Simulation summary

With DFT (r2SCAN), we obtain for a Fe interstitial defect in SrAl2O4 [#4] an interstitial iron binding energy of -4.42 eV, a ΔV_rel(Fe_i) of 10.9 Å3 and a total magnetic moment of the cell with one extra Fe atom relative to the pristine cell of 2 μB.
Calculations on a Fe interstitial defect in wurtzite InN with DFT (r2SCAN) yield an interstitial iron binding energy of -3.24 eV, a ΔV_rel(Fe_i) of 17.6 Å3 and a total magnetic moment of the cell with one extra Fe atom relative to the pristine cell of 3.03 μB.
Calculations on a Fe interstitial defect in TaRh4Zn3 [#123] with DFT (r2SCAN) yield an interstitial iron binding energy of -4.80 eV, a ΔV_rel(Fe_i) of 20.9 Å3 and a total magnetic moment of the cell with one extra Fe atom relative to the pristine cell of 3.56 μB.
With DFT (r2SCAN), we obtain for interstitial Fe in HfSi2O6 [C2/c] an interstitial iron binding energy of -4.07 eV, a ΔV_rel(Fe_i) of 0.1 Å3 and a total magnetic moment of the cell with one extra Fe atom relative to the pristine cell of 2 μB.
With DFT (r2SCAN), we obtain for a Fe interstitial defect in ordered TiGe0.25Si1.75 [#24] an interstitial iron binding energy of -1.38 eV, a ΔV_rel(Fe_i) of 16.4 Å3 and a total magnetic moment of the cell with one extra Fe atom relative to the pristine cell of 0.00 μB.
With r2SCAN+rVV10, we obtain for a Fe interstitial defect in ordered Hg0.75Zn0.25Se [#121] an interstitial iron binding energy of -1.86 eV, a ΔV_rel(Fe_i) of 18.6 Å3 and a total magnetic moment of the cell with one extra Fe atom relative to the pristine cell of 2.85 μB.
Calculations on interstitial Fe in MnFe14Si [#65] with DFT (r2SCAN) (remark: with one Mn atom pushed out of its site, with the framework broken) yield an interstitial iron binding energy of -3.43 eV.
With DFT (r2SCAN), we obtain for a Fe interstitial defect in Mo5C2 [#15] an interstitial iron binding energy of -3.15 eV, a ΔV_rel(Fe_i) of 12.3 Å3 and a total magnetic moment of the cell with one extra Fe atom relative to the pristine cell of 0.93 μB.